Simulation summary

At the DFT (r2SCAN) level, AlRu₃Co₂Zr₄Sc₈ (Immm) shows a heat of formation of -0.34 eV atom⁻¹.
At the DFT (r2SCAN) level, AlSiCN (P3m1) shows a heat of formation of -0.94 eV atom⁻¹.
According to DFT (r2SCAN), Rh₂KGeAs (Cmcm) has a heat of formation of -0.62 eV atom⁻¹.
At the DFT (r2SCAN) level, VTiLiO₄ (Imma) shows a heat of formation of -2.89 eV atom⁻¹.
According to DFT (r2SCAN), Sc5HfTaN8 (Immm) has a heat of formation of -1.93 eV atom⁻¹.
According to DFT (r2SCAN), Mg₄CaO₅ (C2/m) has a heat of formation of -2.95 eV atom⁻¹.
According to r²SCAN+rVV10, PdRuSbTe3 (P21) has a heat of formation of -0.36 eV atom⁻¹.
At the DFT (r2SCAN) level, Co16OsPt15 (P4/mmm) shows a heat of formation of -0.09 eV atom⁻¹.